Calculated properties

Formula  Theory  Remark  Result
I-for-S substitution in a freestanding 2H-phase WS₂ monolayer  r²SCAN+rVV10  not checked against measurements  E_f^0 referenced to solid iodine and α-sulfur 2.90 eV
Ag on S's site in free-standing monolayer 2H-MoS2  r²SCAN+rVV10  a lower bound, as the guest's own compounds aren't counted; not checked against measurements  formation energy in charge state 0, Mo-rich conditions, with Ag in equilibrium with fcc Ag 2.09 eV; formation energy in charge state 0, S-rich conditions, with Ag in equilibrium with fcc Ag 3.47 eV
Ta on Mo's site in free-standing monolayer 2H-MoSe2  rev-vdW-DF2  not checked against measurements  formation energy in the neutral charge state with bulk bcc Ta and bcc Mo as references -0.20 eV
NH-for-Se substitution in a suspended 2H-WSe₂ monolayer  rev-vdW-DF2  not checked against measurements  formation energy when neutral (from N2 gas, H2 gas and solid Se) -0.32 eV